Simulation summary

We ran SevenNet-0+D3(BJ) (machine-learned potential) on In2BiSbS2 (Cm) (-2% uniaxial strain along [010]) (remark: without LO-TO splitting) and found that its top optical phonon is 255 cm⁻¹.

When orthorhombic Sc2HfTe4 (Cmmm) is calculated with vdW-DF2 (remark: without LO-TO splitting), the top optical phonon is 182 cm⁻¹.